Calculated properties

2D heterostructure phosphorene/In2Se3-tet
functional: r²SCAN+rVV10
areal binding energy: 15.0 meV/Å^2
d_interlayer: 3.49 angstrom
interface dipole: 0.0536 eV